## amorphous InGaZnO_x (In/Ga/Zn molar ratio 3/2/1), O atom (bonded to 2 In and 1 Ga; 2.58 Å from the defect) at interstitial H (charge +1; as a hydroxyl; nearest metals In at 2.6 Å, In at 2.7 Å, In at 2.7 Å, Ga at 2.8 Å and In at 3.0 Å)
r²SCAN results
remark: not checked against measurements; a learned potential made the glass; without the cell's charged background, about 0.2 eV higher per unit of positive charge; with the core hole its sign may differ
O 1s XPS binding energy shift (initial-state approximation) referenced to the mean of all O sites in the defect-free film: -0.18 eV
initial-state chemical shift of the O 1s XPS binding energy from the same atom's defect-free value: 0.25 eV

## an O vacancy with added 2 H near the interface of orthorhombic Hf0.5Zr0.5O2(100) on amorphous SiO2, 5.7 Å into the amorphous SiO2 from interface 1
TASK results
remark: one site in one model; includes a wider rearrangement of the stack; the same calculation in HSE06 missed its lab check
Fermi energy, from the orthorhombic Hf0.5Zr0.5O2 VBM, at which charge states +2 and 0 are equally stable: 2.78 eV